Crystal & Space group & Method & Remark & Energy of mixing ΔE_mix (reference states: Ge2Sb2Se5 and Ge2Sb2S5, both in space group Cm) [meV per atom] \\
\hline
monoclinic Ge2Sb2SeS4 & No. 8 & HSE06 & doubtful: it includes the strain energy of another functional's geometry & 8.806 \\